Computed values

Within r²SCAN+U, orthorhombic FrCoTiOF<sub>5</sub> [No. 74] is found to have a mean Bader basin volume V<sub>Bader</sub> of Fr of 40.2 Å^3, a mean Bader basin volume V<sub>Bader</sub> of Co of 9.1 Å^3, a mean Bader basin volume V<sub>Bader</sub> of Ti of 6.7 Å^3, a mean Bader basin volume V<sub>Bader</sub> of O of 15.1 Å^3 and a mean Bader basin volume V<sub>Bader</sub> of F of 14.1 Å^3. Within DFT-r2SCAN, rhombohedral Am<sub>4</sub>ZrO<sub>10</sub> [No. 166] is found to have a V/N of 12.6 Å³ per atom. Within r²SCAN+U, rhombohedral YFeF<sub>6</sub> [No. 148] is found to have a band-gap shift per unit pressure of -125 meV/GPa, a calculated derivative of the band gap with respect to ln V of 0.74 eV, a calculated derivative of the smallest direct gap with respect to ln V of 0.78 eV, a fractional change in magnetic moment per fractional change in volume of 0.00 and a bulk modulus of 5.9 GPa. orthorhombic hafnium disulfate (Hf(SO<sub>4</sub>)<sub>2</sub>) [No. 62] was studied in DFT-HSE06, where its calculated minimum vertical gap between the valence and conduction bands equals 6.23 eV, its calculated energy gap including spin-orbit interaction equals 6.22 eV and its calculated direct band gap with SOC equals 6.22 eV. Within DFT-r2SCAN, orthorhombic Nb<sub>3</sub>W<sub>13</sub> [No. 38] is found to have an interband contribution to ε<sub>2</sub> at 3 eV of 20 and an interband contribution to ε<sub>2</sub> at 5 eV of 22. orthorhombic ScIrGa [No. 62] was studied in DFT-r2SCAN, where its zz component of the Sc electric-field-gradient tensor in its principal axis system equals 1.50 ×10²¹ V/m², its EFG asymmetry parameter η at the Sc site equals 0.33, its absolute value of the nuclear quadrupole coupling constant of scandium equals 7.95 MHz, its maximum scandium nuclear quadrupole resonance (NQR) frequency equals 1.69 MHz, its zz component of the Ga electric-field-gradient tensor in its principal axis system equals 6.13 ×10²¹ V/m² and its EFG asymmetry parameter η at the Ga site equals 0.61. Within r²SCAN+rVV10, monoclinic La<sub>4</sub>PNTe<sub>2</sub> [No. 10] is found to have a C<sub>11</sub> of 124 GPa, a C<sub>12</sub> of 43.6 GPa, a C<sub>13</sub> of 56.3 GPa, a C<sub>22</sub> of 120 GPa, a C<sub>23</sub> of 56.0 GPa and a C<sub>33</sub> of 124 GPa. Within DFT-r2SCAN, CrMn2Ru3 [C2/c] is found to have a maximum ρλ over the transport axes of 19.7 ×10⁻¹⁶ Ω m².